First-principles data

| Compound | Space group | Theory | Heat of formation [eV per atom] |
|---|---|---|---|
| CsSc3O5 | Cmcm | r2SCAN | -3.41 |
| Cs2CdSnO4 | I-4 | r2SCAN | -1.58 |
| Mg2TiO2N | I4/mmm | r2SCAN+rVV10 | -2.57 |
| MgNiIr | Imma | r2SCAN | -0.27 |
| Li2SnF6 | P-31m | r2SCAN+rVV10 | -2.93 |
| ZrTiSi4(BH4)8F16 | C222 | r2SCAN+rVV10 | -1.20 |
| SrSb3S3Br5 | P1 | r2SCAN+rVV10 | -0.93 |
| Cs2RbAl2AsSe3 | Pnma | r2SCAN+rVV10 | -1.19 |
| Be3ScN3 | R-3 | r2SCAN | -1.37 |
| AlSi4C4N | Pmn21 | r2SCAN | -0.55 |
| NaCo4GeO10 | C2/m | r2SCAN | -1.34 |
| W3Se4 | R-3 | r2SCAN+rVV10 | -0.37 |